Computed values

With r2SCAN+rVV10, we obtain for an O atom (in OH; bonded to H, and to Si of the surface) of reacted SiMe3(OH) (split into C3H9Si (on Si) and OH (on Si)) on clean (100) surface of silicon with p(2×2) ordering of buckled dimers (surface coverage 0.85 nm⁻²) (remark: other products may be lower) a bond length O-H of 0.96 Å, a bond length O-Si (to the surface) of 1.66 Å and a height above the adsorbate-free surface's top heavy atom of 1.3 Å. With r2SCAN+rVV10, we obtain for a surface O atom (bonded to H and Si, and to In of the adsorbate; level with the adsorbate-free surface's top heavy atom) beside the adsorbed product of the step O-InMe2* + O3 → O-InMe(OOOMe)* (earlier: InMe3 binds at O-H and loses Me as CH4) on α-cristobalite SiO2(101) with 4.9 single silanols per nm² (coverage 0.61 per nm²) (remark: the product may have lower forms) a bond length O-H of 0.97 Å, a bond length O-Si of 1.66 Å and a bond length O-In (to the adsorbate) of 2.40 Å. With r2SCAN+rVV10, we obtain for a surface O atom (bonded to H and 2 Zn, and to Ga of the adsorbate; donating an H bond to Cl; 0.8 Å below the adsorbate-free surface's top heavy atom) beside reacted GaCl3 (split into Cl2Ga (on O) and Cl (on Zn)) on non-crystalline InGaZnO4 carrying 6.9 OH per nm² of surface (surface coverage 0.86 nm⁻²) (remark: one small patch, and a learned potential made the glass; the surface is metastable, as it has a lower form; other products may be lower) a bond length O-H of 1.00 Å, a shortest bond length O-Zn of 2.04 Å, a longest bond length O-Zn of 2.10 Å, a bond length O-Ga (to the adsorbate) of 1.90 Å and a hydrogen-bond length from H to its acceptor (donated to Cl) of 1.94 Å. With r2SCAN+rVV10, we obtain for a surface O atom (bonded to H and 2 Ga; 0.1 Å below the adsorbate-free surface's top heavy atom) beside reacted EtSH (split into C2H5S (on Ga) and H (on O)) on bare β-Ga2O3(010) (coverage 0.73 per nm²) (remark: the surface is metastable, as it has a lower form; other products may be lower) a bond length O-H of 0.96 Å, a shortest bond length O-Ga of 1.83 Å and a longest bond length O-Ga of 2.05 Å. With r2SCAN+rVV10, we obtain for an O atom (bonded to H and C, and to Ti of the surface; donating an H bond to O) of intact adsorbed acetylacetone (enol) on bare TiN(100) (coverage 0.86 per nm²) a bond length O-H of 0.99 Å, a bond length O-C of 1.49 Å, a bond length O-Ti (to the surface) of 2.16 Å, a hydrogen-bond length from H to its acceptor (donated to O) of 1.73 Å and a height above the adsorbate-free surface's top heavy atom of 2.0 Å. Calculations on a surface O atom (bonded to H and 2 Al, and to S of the adsorbate; donating 2 H bonds to O; level with the adsorbate-free surface's top heavy atom) beside adsorbed atomic S on hydroxylated α-Al2O3(0001) slab carrying 15.3 bridging OH groups per square nanometer of surface (surface coverage 0.73 nm⁻²) with r2SCAN+rVV10 yield a bond length O-H of 1.00 Å, a shortest bond length O-Al of 1.92 Å, a longest bond length O-Al of 2.14 Å, a bond length O-S (to the adsorbate) of 1.79 Å and a shortest hydrogen-bond length from H to its acceptor (donated to O) of 1.89 Å. With r2SCAN+rVV10, we obtain for an O atom (bonded to H and C, and to 2 Hf of the surface; donating an H bond to O) of intact adsorbed EtOH on pristine monoclinic HfO2(001) (surface coverage 0.95 nm⁻²) (remark: the surface is metastable, as it has a lower form; at best metastable, as a reacted form is lower) a bond length O-H of 1.00 Å, a bond length O-C of 1.47 Å, a shortest bond length O-Hf (to the surface) of 2.32 Å, a longest bond length O-Hf (to the surface) of 2.46 Å, a hydrogen-bond length from H to its acceptor (donated to O) of 1.74 Å and a height above the adsorbate-free surface's top heavy atom of 0.7 Å. With r2SCAN+rVV10, we obtain for an O atom (bonded to H, and to Al and 2 Ru of the surface) of intact adsorbed OH on clean RuAl(110) (surface coverage 1.00 nm⁻²) a bond length O-H of 0.96 Å, a bond length O-Al (to the surface) of 1.83 Å, a shortest bond length O-Ru (to the surface) of 2.22 Å, a longest bond length O-Ru (to the surface) of 2.23 Å and a height above the adsorbate-free surface's top heavy atom of 1.3 Å. With r2SCAN+rVV10, we obtain for an O atom (bonded to H and C, and to Al of the surface) of intact adsorbed iPrOH on clean NiAl(110) (surface coverage 1.08 nm⁻²) a bond length O-H of 0.97 Å, a bond length O-C of 1.48 Å, a bond length O-Al (to the surface) of 1.98 Å and a height above the adsorbate-free surface's top heavy atom of 2.1 Å. Calculations on an O atom (bonded to H and C, and to Mo of the surface) of intact adsorbed HCOOH on adsorbate-free Mo (110) facet (surface coverage 0.89 nm⁻²) with r2SCAN+rVV10 yield a bond length O-H of 0.97 Å, a bond length O-C of 1.46 Å, a bond length O-Mo (to the surface) of 2.23 Å and a height above the adsorbate-free surface's top heavy atom of 2.2 Å. Calculations on a surface O atom (bonded to H and 2 Zn; donating an H bond to F; 0.2 Å above the adsorbate-free surface's top heavy atom) beside reacted HF (split into F (on Zn) and H (on O)) on hydroxylated wurtzite ZnO(0001) with a bridging OH density of 5.6 × 10¹⁴ cm⁻² (surface coverage 0.92 nm⁻²) with r2SCAN+rVV10 (remark: the slab has an unscreened polarization field; other products may be lower) yield a bond length O-H of 0.97 Å, a shortest bond length O-Zn of 1.98 Å, a longest bond length O-Zn of 2.06 Å and a hydrogen-bond length from H to its acceptor (donated to F) of 1.88 Å. With r2SCAN+rVV10, we obtain for an O atom (bonded to H, and to 3 Rh of the surface) of intact adsorbed OH on bare Rh(111) (coverage 1.01 per nm²) a bond length O-H of 0.96 Å, a shortest bond length O-Rh (to the surface) of 2.12 Å, a longest bond length O-Rh (to the surface) of 2.14 Å and a height above the adsorbate-free surface's top heavy atom of 1.5 Å.